Simulation summary

[rev-vdW-DF2] OH-terminated α-cristobalite SiO2(101) with 4.9 single Si-OH groups per nm², band of the antisymmetric Si-C stretch of CH3 bonded to Si (mixed with the rock of CH3 bonded to Si; skeletal bend at Si bonded to two C and two O; one mode per cell) at the reacting site after the step O-H* + SiMe3(OEt) → O-SiMe2(OEt)* + CH4, lateral cell size 1.6 nm² (remark: such values missed their lab check in r2SCAN+rVV10; the product may have lower forms): harmonic normal-mode frequency = 789 cm^-1
[binary-encounter-Bethe (BEB) theory on Hartree-Fock orbitals with an ωB97M-V threshold] gaseous La(NH2)(NEtMe)2, name: amidobis(ethylmethylamido)lanthanum (remark: not checked against measurements): total electron ionization cross section at 50 eV = 27.6 Å², total electron ionization cross section at 70 eV = 29.3 Å², total electron ionization cross section at 100 eV = 28.5 Å², total electron ionization cross section at 200 eV = 22.6 Å², total electron ionization cross section at 500 eV = 13.2 Å², total electron ionization cross section at 1000 eV = 8.00 Å²